{"formula": "cubic hafnium monocarbide", "sg": "Fm-3m", "case": "substitutional Nb impurity at the Hf site, rich limits set by the pure elements or spontaneous vacancies, ignoring other compounds", "xc": "r²SCAN", "remark": "not checked against measurements", "heat of solution of bulk niobium at the Hf-rich limit [eV]": -0.21, "heat of solution of bulk niobium at the C-rich limit [eV]": -1.65}
{"formula": "Si0.75Ge0.25(001) channel strained to Si with HfO2/SiO2 as gate dielectric", "case": "O atom (bonded to 3 Si at 1.78 to 1.90 Å; 2.3 Å from the defect's centre; 1.8 Å into the amorphous SiO2 from the Si0.75Ge0.25/SiO2 interface at the channel's upper face) at a Si dangling bond (backed by one Ge, one O and one Si) with added O (charge +1; 0.2 Å into the Si0.75Ge0.25 from the Si0.75Ge0.25/SiO2 interface at the channel's upper face) in a stack", "xc": "PBEsol ΔSCF on HSE06 geometries", "remark": "atoms' shifts narrowly missed their lab check; one small model of the interface; the alloy is an ordered stand-in; the defect has rebonded away from its first site", "O 1s binding energy shift with respect to the same atom without the defect [eV]": 1.56, "O 1s ΔBE, initial-state part (with defect minus without, same atom) [eV]": 2.36, "screening part of the defect-induced O 1s core-level shift (same atom, with vs. without the defect) [eV]": -0.80}